First-principles data

According to r2SCAN, VRh (P2/m, No. 10) (+1% biaxial strain in the (001) plane) has a D(E) averaged from about 0.2 eV below to about 0.2 eV above E_F of 0.718 states/eV per atom, a strain energy per atom of 3.717 meV atom⁻¹ and a mean in-plane stress σ_∥ (positive = tensile) of 4.225 GPa. According to PBEsol+DMFT, W₂TiSe₄Te₂ (P3m1, No. 156) has a largest screened d-shell local moment in the paramagnetic phase of 0.226 Bohr magnetons, a largest equal-time local magnetic moment of any d shell of 1.631 Bohr magnetons and a quasiparticle mass enhancement of 1.127. At the PBEsol level, Ca₈Pd₃Au (P422, No. 89) shows an E_f of -0.51 eV/atom. At the HSE06 level, PbHgS₂ (P3m1, No. 156) shows an E_f of -0.30 eV/atom.